Calculated properties

## O vacancy defect near the polar-face SiO2/4H-SiC interface, model no. 3, depth 1.1 Å from interface 1 into amorphous SiO2, 4H-SiC Si face (0001), site bonded to 2 Si
HSE06 results
remark: one site in one model
net spin moment, q = -1: 1 μ_B
minimum Si–Si distance across the vacancy (q = -1): 3.07 Å
Hirshfeld spin moment of the Si atom carrying the most spin, charge state -1: 0.32 μ_B

## interstitial H near the interface of nitrided SiO2 on Si0.75Ge0.25(110) strained to Si, z = 5.1 Å into a-SiO2 (z = 0 at interface 2), nearest bonded atoms 1 O at q = +1 and 1 Si at q = -1
HSE06 results
remark: one site in one model; its depth differs with its charge
net spin moment, q = -1: 0.00 μ_B
length of the shortest bond formed by the H atom, with Si, charge state -1: 1.482 Å
Q(H) from IAO analysis, charge state -1: -0.21 e

## one H2 molecule on free-standing monolayer 1H-MoS2 with a vacancy of one Mo and all its six S neighbours, at the transition state for passing through
rev-vdW-DF2 on r2SCAN+rVV10 geometries results
remark: the gas bonds to the opening on its way, and may stay there; the molecule splits and forms again on the way; the molecule can also react with the sheet
total spin magnetic moment: 4 μ_B

## V_O carrying 2 extra F atoms near the amorphous SiO2/orthorhombic HfO2(100) interface, located 0.7 Å inside the orthorhombic HfO2 layer from interface 1
HSE06 results
remark: one site in one model
net spin moment, q = 0: 0.00 μ_B

## H-decorated N vacancy close to the interface of Si3N4 on Si(001), depth in a-Si3N4 = 2.1 Å, relative to interface 1
HSE06 results
remark: one site in one model; its rebonding leaves an atom further out short of a bond; the defect moves or rebonds away from this site; its depth differs with its charge
net spin moment, q = -2: 0.00 μ_B
length of the shortest bond formed by the H atom, with Si, charge state -2: 1.468 Å
Q(H) from IAO analysis, charge state -2: -0.12 e

## a Ga vacancy near the interface of pseudomorphic Al0.5Ga0.5N on GaN(0001), 1.6 Å into the Al0.5Ga0.5N from interface 1, the Ga face, (0001), of GaN against Al0.5Ga0.5N, at a site bonded to 4 N
HSE06 results
remark: one site in one model; the defect moves or rebonds away from this site
net spin moment, q = +2: 1 μ_B
minimum N–N distance across the vacancy (q = +2): 1.43 Å
Hirshfeld spin moment of the N atom carrying the most spin, charge state +2: 0.59 μ_B

## Ga_As substitutional defect near the Al2O3/In0.5Ga0.5As(110) interface, 0.7 Å into the In0.5Ga0.5As from interface 1, the upper (110) face of In0.5Ga0.5As against Al2O3, at a site bonded to 1 Al + 2 Ga + 1 In
HSE06 results
remark: one site in one model
net spin moment, q = +2: 0.00 μ_B
length of the shortest bond formed by the Ga atom, with O, charge state +2: 1.886 Å
Q(Ga) from IAO analysis, charge state +2: 0.34 e

## an O vacancy with 2 N in place of 2 O beside it near the interface of amorphous SiO2 on β-Ga2O3(-201), 1.0 Å into the β-Ga2O3 from interface 1
HSE06 results
remark: one site in one model
net spin moment, q = +4: 2 μ_B
Hirshfeld spin moment of the N atom carrying the most spin, charge state +4: 0.78 μ_B